Formula, Space group, Method, Result
Y2Rh2In, C2/c, r²SCAN, In NQCC (absolute value) 221 MHz; highest In NQR frequency 36.8 MHz
La3Mg3IrIn2, P-62m, r²SCAN, Mg NQCC (absolute value) 1.32 MHz; highest Mg NQR frequency 0.394 MHz; electric field gradient (EFG) Vzz at indium nuclei -10.6 ×10²¹ V/m²; asymmetry parameter η of the In EFG tensor 0.00; In NQCC (absolute value) 197 MHz; highest In NQR frequency 32.8 MHz
Y2NiPdAl4, Amm2, r²SCAN, Pd NQCC (absolute value) 61.0 MHz; highest Pd NQR frequency 18.1 MHz
YRhIn, Pnma, r²SCAN, In NQCC (absolute value) 190 MHz; highest In NQR frequency 31.5 MHz